DFT results

HSEsol run on CsPb26Se26Br (Fm-3m) finished: magnetization M = 0.00 μB per atom
r2SCAN+rVV10 run on HgTe (Pa-3) finished: magnetization M = 0.00 μB per atom
r2SCANh run on Cu12Hg5InSn5BSe18S6 (P1) finished: magnetization M = 0.00 μB per atom
r²SCAN run on LiMgInTeO6 (R3) finished: magnetization M = 0.00 μB per atom
r²SCAN run on ReIrGa5Si (C2/m) finished: magnetization M = 0.00 μB per atom
r²SCAN run on Zr11SnN16 (Pm) finished: magnetization M = 0.00 μB per atom
r²SCAN run on CsBe4P3 (P4/mmm) finished: magnetization M = 0.00 μB per atom
GGA-PBEsol run on Tc3Si (C2/m) finished: magnetization M = 0.00 μB per atom
r²SCAN run on PrIr2B2 (Fddd) (remark: 4f moments left out) finished: magnetization M = 0.00 μB per atom
r2SCAN+U+rVV10 run on Rb2Cu3O4 (C2/m) finished: magnetization M = 0.00 μB per atom
r²SCAN run on ScHfC2 (R-3m) finished: magnetization M = 0.00 μB per atom
GGA-PBEsol run on TaN (P63/mmc) finished: magnetization M = 0.00 μB per atom
r2SCAN+U run on K2CoTe3O12 (R-3m) finished: magnetization M = 0.00 μB per atom
r²SCAN run on LiAgZn4Al2O8 (P21/c) finished: magnetization M = 0.00 μB per atom
r²SCAN run on CsPdCu4AuP2 (P4/mmm) finished: magnetization M = 0.00 μB per atom
r²SCAN run on Ba4Cu3O6(O2) (Cmcm) finished: magnetization M = 0.00 μB per atom
r²SCAN run on BaTi4O3N3 (I4/mmm) finished: magnetization M = 0.00 μB per atom
HSE run on Cu2ThUN2Se2 (Pmma) finished: magnetization M = 0.00 μB per atom
r²SCAN run on Ag14Sb12O37 (Imm2) (remark: the magnetic order is undecided) finished: magnetization M = 0.01 μB per atom
r2SCANh run on PbCu16In8B7HSe31 (P1) finished: magnetization M = 0.00 μB per atom
r²SCAN run on FeCo3B2 (Fmm2) finished: magnetization M = 1.09 μB per atom
HSE run on LiVSiO4 (Pnma) (remark: the magnetic order is undecided) finished: magnetization M = 0.29 μB per atom
r²SCAN run on sigma-W2Re3 finished: magnetization M = 0.00 μB per atom
r2SCAN+rVV10 run on RbVN2 (Pbca) finished: magnetization M = 0.00 μB per atom
HSE run on Ba16OSe15 (Im-3m) finished: magnetization M = 0.00 μB per atom
r²SCAN run on RbAgPtS3 (P21/m) finished: magnetization M = 0.00 μB per atom
r2SCAN+U+rVV10 run on NaTl23Cu7MoBr48 (P-1) (remark: the magnetic order is undecided) finished: magnetization M = 0.04 μB per atom
r²SCAN run on YNi4Ge (P6222) finished: magnetization M = 0.00 μB per atom
r2SCAN+rVV10 run on Cs2Rb2PdTe2Cl2 (Cmmm) finished: magnetization M = 0.00 μB per atom
r²SCAN run on W2FeNiB2 (Pmn21) finished: magnetization M = 0.00 μB per atom
r²SCAN run on Ge3SiO8 (P21/c) finished: magnetization M = 0.00 μB per atom
HSE run on Sc2VO5 (Cmcm) finished: magnetization M = 0.00 μB per atom